Within LAK on r2SCAN geometries, an O atom (bonded to 4 In at 2.13 to 2.24 Å) in a-In-Ga-O (cation ratio In:Ga = 3:1) (defect-free, quenched sample 7) (remark: such values missed their lab check; a learned potential made the glass) is found to have a ¹⁷O NMR quadrupolar coupling parameter C_Q of 2.58 MHz.